Simulation summary

Within PBE0-D3(BJ)//ωB97X-D3(BJ), the gas-phase electron-impact dissociative ionization NiFCl + e⁻ → F⁺ + NiCl + 2e⁻ (remark: not checked against measurements) is found to have a thermochemical threshold energy at 0 K of 22.11 eV. Within B2GP-PLYP-D3(BJ)//ωB97X-D3(BJ), gas-phase formation of a rearranged NC₄H₈⁺ ion via e⁻ + AlCl₂(NC₄H₈) → AlCl₂ + NC₄H₈⁺ + 2e⁻ (ligand: pyrrolidino) (remark: not checked against measurements) is found to have a thermochemical threshold energy at 0 K of 9.16 eV. Within B2GP-PLYP-D3(BJ)//ωB97X-D3(BJ), the reaction C₆F₆(g) + e⁻ → C₆F₅⁺(g) + F⁻(g) + e⁻ (parent molecule: hexafluorobenzene) (remark: not checked against measurements; a ground state's spin is unsure) is found to have a thermochemical threshold energy at 0 K of 11.55 eV. the gas-phase dissociative electron attachment e⁻ + ZrCl4(OMe2) → ZrCl3(OMe2)⁻ + Cl was studied in PBE0-D3(BJ)//ωB97X-D3(BJ) (remark: not checked against measurements; a ground state's spin is unsure), where its thermochemical threshold energy at 0 K equals 3.99 eV. Within ωB97M-V//ωB97X-D3(BJ), the gas-phase DEA reaction MoO₂I₂ + e⁻ → MoOI₂⁻ + O (remark: not checked against measurements; unsure, as CCSD(T) disagrees) is found to have a thermochemical threshold energy at 0 K of 3.18 eV. Within PBE0-D3(BJ)//ωB97X-D3(BJ), the gas-phase dissociative ionization e⁻ + HCN → CH⁺ + N + 2 e⁻ (parent molecule: hydrogen cyanide) is found to have a thermochemical threshold energy at 0 K of 20.60 eV. Within r2SCAN-D4//ωB97X-D3(BJ), the electron-induced cleavage of a free Al(SiCl₃)Cl₂ molecule into neutral AlCl₂, the SiCl₃⁺ fragment ion and 2 outgoing electrons (remark: not checked against measurements) is found to have a thermochemical threshold energy at 0 K of 10.71 eV. Within ωB97M-V//ωB97X-D3(BJ), the gas-phase electron-impact dissociative ionization TiClBr + e⁻ → Br⁺ + TiCl + 2e⁻ (remark: not checked against measurements) is found to have a thermochemical threshold energy at 0 K of 16.00 eV. the reaction CF₃O(g) + e⁻ → CF₃(g) + O⁻(g) (parent molecule: trifluoromethoxy radical) was studied in r2SCAN-D4//ωB97X-D3(BJ) (remark: not checked against measurements), where its thermochemical threshold energy at 0 K equals 2.75 eV. the gas-phase DEA channel Ge(SiCl₃)Cl₃ + e⁻ → GeCl₃⁻ + SiCl₃ was studied in r2SCAN-D4//ωB97X-D3(BJ) (remark: not checked against measurements), where its thermochemical threshold energy at 0 K equals -1.04 eV. the gas-phase electron-impact dissociative ionization e + InFBr → InBr⁺ + F + 2e was studied in B2GP-PLYP-D3(BJ)//ωB97X-D3(BJ) (remark: not checked against measurements), where its thermochemical threshold energy at 0 K equals 11.89 eV. the gas-phase dissociative ionization e⁻ + MoCl5(SH) → MoCl5⁺ + SH + 2 e⁻ was studied in ωB97M-V//ωB97X-D3(BJ) (remark: not checked against measurements), where its thermochemical threshold energy at 0 K equals 9.91 eV. the reaction GaBr₂(g) + e⁻ → GaBr⁺(g) + Br⁻(g) + e⁻ was studied in r2SCAN-D4//ωB97X-D3(BJ) (remark: not checked against measurements), where its thermochemical threshold energy at 0 K equals 8.02 eV. the gas-phase ion-pair formation e⁻ + IrCl3(OH) → IrCl3⁺ + OH⁻ + e⁻ was studied in B2GP-PLYP-D3(BJ)//ωB97X-D3(BJ) (remark: not checked against measurements; a ground state's spin is unsure), where its thermochemical threshold energy at 0 K equals 10.05 eV. the gas-phase dissociative electron attachment e⁻ + HfCpMe2 → HfCpMe + CH3⁻ was studied in r2SCAN-D4//ωB97X-D3(BJ) (remark: not checked against measurements), where its thermochemical threshold energy at 0 K equals 3.19 eV. the gas-phase electron-impact dissociative ionization SiHClBr + e⁻ → H⁺ + SiClBr + 2e⁻ was studied in B2GP-PLYP-D3(BJ)//ωB97X-D3(BJ) (remark: not checked against measurements), where its thermochemical threshold energy at 0 K equals 15.57 eV. Within B2GP-PLYP-D3(BJ)//ωB97X-D3(BJ), the gas-phase ion-pair formation e⁻ + YHEt2 → YEt2⁺ + H⁻ + e⁻ (remark: not checked against measurements) is found to have a thermochemical threshold energy at 0 K of 7.66 eV. Within r2SCAN-D4//ωB97X-D3(BJ), the gas-phase electron-impact dissociative ionization e + CoHCl₂ → CoCl₂⁺ + H + 2e (remark: not checked against measurements) is found to have a thermochemical threshold energy at 0 K of 11.53 eV. Within CCSD(T)//ωB97X-D3(BJ), the reaction CoCl(NH₂)(g) + e⁻ → Co(NH₂)⁺(g) + Cl⁻(g) + e⁻ (remark: not checked against measurements) is found to have a thermochemical threshold energy at 0 K of 8.33 eV. Within B2GP-PLYP-D3(BJ)//ωB97X-D3(BJ), the gas-phase dissociative ionization e⁻ + GaH2(SiMe3) → GaH(SiMe3) + H⁺ + 2 e⁻ (remark: not checked against measurements) is found to have a thermochemical threshold energy at 0 K of 16.80 eV. free-electron attachment to gas-phase La(SH) producing the atomic lanthanum anion and neutral SH was studied in CCSD(T)//ωB97X-D3(BJ) (remark: not checked against measurements; an atom's spin-orbit lowering may be too small), where its thermochemical threshold energy at 0 K equals 3.34 eV. the reaction ReOF₃(g) + e⁻ → ReF₃⁺(g) + O⁻(g) + e⁻ was studied in B2GP-PLYP-D3(BJ)//ωB97X-D3(BJ) (remark: not checked against measurements), where its thermochemical threshold energy at 0 K equals 13.91 eV. the gas-phase dissociative ionization e⁻ + GaMe(CF3) → Ga(CF3)⁺ + CH3 + 2 e⁻ was studied in ωB97M-V//ωB97X-D3(BJ) (remark: not checked against measurements), where its thermochemical threshold energy at 0 K equals 9.80 eV. Within B2GP-PLYP-D3(BJ)//ωB97X-D3(BJ), the gas-phase dissociative electron attachment e⁻ + TaEt → Ta + C2H5⁻ (remark: not checked against measurements; an atom's spin-orbit lowering may be too small) is found to have a thermochemical threshold energy at 0 K of 2.66 eV. Within ωB97M-V//ωB97X-D3(BJ), the gas-phase dissociative ionization e⁻ + BH2(OSiMe3) → BH(OSiMe3)⁺ + H + 2 e⁻ (remark: not checked against measurements) is found to have a thermochemical threshold energy at 0 K of 9.86 eV. Within CCSD(T)//ωB97X-D3(BJ), the gas-phase dissociative ionization e⁻ + As2H4 → AsH2AsH⁺ + H + 2 e⁻ (parent molecule: diarsane) is found to have a thermochemical threshold energy at 0 K of 11.07 eV. the gas-phase dissociative electron attachment e⁻ + SiH3(NsBu2) → SiH3 + NsBu2⁻ was studied in ωB97M-V//ωB97X-D3(BJ) (remark: not checked against measurements), where its thermochemical threshold energy at 0 K equals 2.93 eV. Within PBE0-D3(BJ)//ωB97X-D3(BJ), the gas-phase dissociative ionization e⁻ + Au(C2H4) → Au⁺ + C2H4 + 2 e⁻ (remark: not checked against measurements) is found to have a thermochemical threshold energy at 0 K of 9.84 eV. the gas-phase ion-pair formation e⁻ + [GaF3]2 → GaF3⁺ + GaF3⁻ + e⁻ was studied in PBE0-D3(BJ)//ωB97X-D3(BJ) (remark: not checked against measurements), where its thermochemical threshold energy at 0 K equals 13.46 eV. Within PBE0-D3(BJ)//ωB97X-D3(BJ), e + Y(SH)₂ → SH + Y(SH)+ + 2e (dissociative ionization, gas phase) (remark: not checked against measurements) is found to have a thermochemical threshold energy at 0 K of 9.94 eV. e + SiH₃(CF₃) → CF₃ + SiH₃+ + 2e (dissociative ionization, gas phase) was studied in PBE0-D3(BJ)//ωB97X-D3(BJ) (remark: not checked against measurements), where its thermochemical threshold energy at 0 K equals 11.63 eV. Within PBE0-D3(BJ)//ωB97X-D3(BJ), the gas-phase dissociative ionization e⁻ + SnH2Me → SnHMe⁺ (rearranged) + H + 2 e⁻ (remark: not checked against measurements) is found to have a thermochemical threshold energy at 0 K of 9.15 eV.